{"compound": "HfTiCN", "space_group": "P6̄m2", "system": "2 + 2 superlattice", "method": "LDA", "V/N [Å^3/atom]": 11}
{"compound": "ordered Si₀.₅Ge₀.₅", "space_group": "I4̄m2", "system": "3 + 3 superlattice", "method": "PBEsol", "V/N [Å^3/atom]": 21}
{"compound": "ordered Mo₀.₅W₀.₅O₃", "space_group": "P2₁/m", "system": "2 + 2 superlattice", "method": "r²SCAN", "V/N [Å^3/atom]": 14}
{"compound": "SrCo₂As₂", "space_group": "I4/mmm", "method": "PBE", "V/N [Å^3/atom]": 18}